First-principles data

With r2SCAN + Landauer transport, we obtain for the Σ5 (001) twist grain boundary in fluorite CoSi2 (remark: this method missed its lab check on pure metals' clean boundaries; a lower structure may exist) a specific resistance of 1.97 fΩ m², a mean electron reflection probability of 60.9 % and a Landauer conductance per area of 0.3095 ×10¹⁵ S/m².

With r2SCAN + Landauer transport, we obtain for the fcc Rh(111) / about 10 Å of melt-quenched Ta3SiN2 / fcc Rh(111) junction (the lowest in energy of 3 small samples, listed from the bottom up, close-packed rows parallel, the two leads aligned) (remark: this method missed its lab check on sharp joins of pure metals; a learned potential made the glass) a specific resistance of 3.20 fΩ m², a mean electron reflection probability of 87.6 % and a Landauer conductance per area of 0.2742 ×10¹⁵ S/m².

With r2SCAN + Landauer transport, we obtain for the asymmetric 27.8° grain boundary (2 -8 7)/(-10 4 1) (Σ13) in fcc Rh (remark: this method missed its lab check) a specific resistance of 0.373 fΩ m², a mean electron reflection probability (incident from the (2 -8 7) grain) of 45.8 %, a mean electron reflection probability (incident from the (-10 4 1) grain) of 47.1 % and a Landauer conductance per area of 1.246 ×10¹⁵ S/m².

Calculations on the hcp Ru(0001)/CsCl-type ScAl(110) interface (stack order bottom → top, 10:4 coincidence-lattice match, strained by at most 0.9%, twist angle 6° between consecutive crystals' close-packed rows) with r2SCAN + Landauer transport (remark: this method missed its lab check on sharp joins of pure metals; an idealized interface) yield a specific resistance of 2.77 fΩ m², a mean electron reflection probability (incident from the lower Ru) of 86.3 %, a mean electron reflection probability (incident from the upper ScAl) of 40.5 % and a Landauer conductance per area of 0.2292 ×10¹⁵ S/m².

With PBEsol + Landauer transport, we obtain for the Σ21 (541)[-111] symmetric tilt grain boundary in fcc Ir (remark: the same calculation in r2SCAN missed its lab check) a specific resistance of 0.434 fΩ m², a mean electron reflection probability of 46.9 % and a Landauer conductance per area of 1.079 ×10¹⁵ S/m².

With r2SCAN + Landauer transport, we obtain for the Σ83 (735)[11-2] symmetric tilt grain boundary in bcc W (remark: this method missed its lab check; may not be converged) a specific resistance of 1.35 fΩ m², a mean electron reflection probability of 52.9 % and a Landauer conductance per area of 0.3918 ×10¹⁵ S/m².

Calculations on the asymmetric 21.8° grain boundary (1 -5 3)/(1 -17 5) (Σ21) in CsCl-type RhAl with r2SCAN + Landauer transport (remark: this method missed its lab check on pure metals' clean boundaries) yield a specific resistance of 3.12 fΩ m², a mean electron reflection probability (incident from the (1 -5 3) grain) of 56.6 %, a mean electron reflection probability (incident from the (1 -17 5) grain) of 59.1 % and a Landauer conductance per area of 0.1853 ×10¹⁵ S/m².

Calculations on the asymmetric 52.2° grain boundary (3 -4 0)/(2 -11 10) (Σ75) in CsCl-type IrAl with PBEsol with spin–orbit coupling + Landauer transport (remark: the same calculation in r2SCAN missed its lab check on pure metals' clean boundaries; a form of nearly equal energy has another resistance; may not be converged) yield a specific resistance of 9.67 fΩ m², a mean electron reflection probability (incident from the (3 -4 0) grain) of 74.6 %, a mean electron reflection probability (incident from the (2 -11 10) grain) of 74.9 % and a Landauer conductance per area of 0.07732 ×10¹⁵ S/m².